According to r2SCAN+D3(BJ), α-lithium metaaluminate (remark: doubtful; without LO-TO splitting) has a highest Γ-point phonon frequency of 752 cm⁻¹.